Computed values

Task: estimate the transition-state theory on ωB97M-V//r2SCAN+rVV10 result for the reaction O-VO(OiPr)2* → O-VO(OH)(OiPr)* + MeCH=CH2 (alkene elimination; following O-H* + VO(OiPr)3 → O-VO(OiPr)2* + iPrOH; the grafted V is bonded to one O of the surface) on hydroxylated (101) surface of α-cristobalite SiO2, 4.9 OH nm⁻², all single silanols (in-plane supercell area 1.63 nm²) (remark: not checked against measurements).
Answer: decadic logarithm of the kinetic constant for passing over the barrier, k in s⁻¹, at 100 °C -10.3, decadic logarithm of the kinetic constant for passing over the barrier, k in s⁻¹, at 200 °C -5.2, decadic logarithm of the kinetic constant for passing over the barrier, k in s⁻¹, at 300 °C -1.9 and decadic logarithm of the kinetic constant for passing over the barrier, k in s⁻¹, at 400 °C 0.4